| formula | space group | functional | result |
|---|---|---|---|
| GdMgB5O10 | P21/c | r2SCAN shifted to the HSE06 gap | refractive index at 589 nm (at 20° from a) 1.65; refractive index at 589 nm (along b) 1.67; refractive index at 589 nm (at 61° from c) 1.68 |
| trifluoroiodomethane (CIF3) | Cmce | r2SCAN+rVV10 | energy of formation -1.33 eV per atom |
| Y3Ir2CuAl3 | P-62m | r2SCAN | states at Fermi level with spin-orbit coupling 0.49 per eV per atom; cohesive energy with spin-orbit coupling 5.19 eV/atom |
| Tl2Bi8S13 | C2/m | r2SCAN+rVV10 | energy above hull 3 meV/atom; cohesive energy 3.30 eV/atom; density 6.75 g/cm³; formation energy with spin-orbit coupling -0.342 eV/atom |